crystal & symmetry & case & functional & remark & result \\
\hline
YMnOTe2 & C2/m & - & PET-OMat-S (machine-learned potential) & - & polycrystalline shear modulus in the Voigt-Reuss-Hill approximation 21.95 GPa; Young's modulus (Voigt–Reuss–Hill average) 57.88 GPa; isotropic Poisson ratio (VRH) 0.318; longitudinal sound speed in the polycrystalline material 3.654 km/s; S-wave velocity of the polycrystalline material 1.887 km/s; elastic Debye temperature θ$_D$ 223.3 K \\
Ag$_3$La$_3$Si$_2$Ge & P$\bar{6}$2m & - & GGA-PBEsol & - & polycrystalline shear modulus in the Voigt-Reuss-Hill approximation 38.01 GPa; Young's modulus (Voigt–Reuss–Hill average) 98.45 GPa; single-crystal elastic constant C11 109.6 GPa; single-crystal elastic constant C12 52.49 GPa; single-crystal elastic constant C13 66.70 GPa; single-crystal elastic constant C33 142.1 GPa \\
HgCd$_3$S$_2$Te$_2$ & R3m & - & MACE-MPA-0 (machine-learned potential) & - & polycrystalline shear modulus in the Voigt-Reuss-Hill approximation 13.43 GPa; Young's modulus (Voigt–Reuss–Hill average) 36.16 GPa; single-crystal elastic constant C11 60.71 GPa; single-crystal elastic constant C12 29.03 GPa; single-crystal elastic constant C13 26.59 GPa; single-crystal elastic constant C33 68.39 GPa \\
Al$_4$NiPtAgCu & Pmmm & - & PET-OMat-S (machine-learned potential) & - & polycrystalline shear modulus in the Voigt-Reuss-Hill approximation 39.00 GPa; Young's modulus (Voigt–Reuss–Hill average) 106.9 GPa; isotropic Poisson ratio (VRH) 0.371; longitudinal sound speed in the polycrystalline material 4.902 km/s; S-wave velocity of the polycrystalline material 2.221 km/s; elastic Debye temperature θ$_D$ 309.4 K \\
NiGeO$_3$ & R32 & ordered, space group R32, 88% unlike pairs & PET-OMat-S (machine-learned potential) & not the ground state & polycrystalline shear modulus in the Voigt-Reuss-Hill approximation 99.71 GPa; Young's modulus (Voigt–Reuss–Hill average) 255.1 GPa; ω$_{max}$(Γ) of the simulation cell 687.1 cm⁻¹; E − E(R$\bar{3}$ order, 25% unlike pairs) 72.25 meV atom⁻¹; isotropic Poisson ratio (VRH) 0.279; longitudinal sound speed in the polycrystalline material 7.328 km/s \\
In$_4$B$_2$P$_3$As$_3$ & P3m1 & - & PET-OMAD-S (machine-learned potential) & - & polycrystalline shear modulus in the Voigt-Reuss-Hill approximation 21.69 GPa; Young's modulus (Voigt–Reuss–Hill average) 58.90 GPa; single-crystal elastic constant C11 89.45 GPa; single-crystal elastic constant C12 52.68 GPa; single-crystal elastic constant C13 47.50 GPa; single-crystal elastic constant C33 164.8 GPa \\
Ag$_2$AuSe$_2$ & C2/m & - & PET-OMat-S (machine-learned potential) & doubtful: it relaxed to a cell whose proportions differ from the given one's by over 8% & polycrystalline shear modulus in the Voigt-Reuss-Hill approximation 5.55 GPa; Young's modulus (Voigt–Reuss–Hill average) 14.57 GPa; isotropic Poisson ratio (VRH) 0.313; longitudinal sound speed in the polycrystalline material 1.690 km/s; S-wave velocity of the polycrystalline material 0.882 km/s; elastic Debye temperature θ$_D$ 98.48 K \\
CrPt4Cu3 & I4/mmm & - & MACE-MPA-0 (machine-learned potential) & - & polycrystalline shear modulus in the Voigt-Reuss-Hill approximation 76.74 GPa; Young's modulus (Voigt–Reuss–Hill average) 202.1 GPa; single-crystal elastic constant C11 264.5 GPa; single-crystal elastic constant C12 147.4 GPa; single-crystal elastic constant C13 153.9 GPa; single-crystal elastic constant C33 221.4 GPa \\